Calculations on Ta((CH3)3CN)(HN(CH3)2)(N(CH3)2)2(NH) adsorbed on N-terminated ε-TaN(10-11) with RPBE//rev-vdW-DF2 (remark: the same calculation in rev-vdW-DF2 missed its lab check) yield a formation energy relative to Ta(s), CH4(g), NH3(g) and H2(g) of 8.61 eV. Calculations on a surface N atom (bonded to 2 Si, and to C of the adsorbate; 0.2 Å below the adsorbate-free surface's top heavy atom) beside reacted acetic acid (split into C2H3O (on N and Si) and OH (on Si)) on clean β-Si3N4(0001) surface (adsorbed at an areal density of 0.67/nm²) with r2SCAN on r2SCAN+rVV10 geometries (remark: the surface is metastable, as it has a lower form; other products may be lower) yield a Bader charge on N in the ground state of -1.86 e and a Q_Bader of N (final state, incl. core-hole charge) of -1.50 e. With LAK + a wind-force scattering model, we obtain for the hop of a single Rh impurity into an adjacent Ir vacancy in Ir [Fm-3m] (jump distance 2.72 Å, fractional displacement (0, 0.5, 0.5)) (remark: the same calculation in r2SCAN missed its lab check; the calculated sign isn't robust; its sign is often wrong in transition metals) an electromigration wind-force coefficient K, Z*_wind × ρ, with j parallel to the jump vector (negative = force in the direction of electron flow) of -5 micro-ohm cm. Calculations on the gas-phase reaction ReCp(CO)2(PH3) → ReCp(CO)(PH3) + CO with ωB97M(2)//PBE0-D3(BJ) (remark: not checked against measurements; a ground state's spin is unsure) yield a bond dissociation enthalpy (BDE) at 298 K of 298.8 kJ mol⁻¹.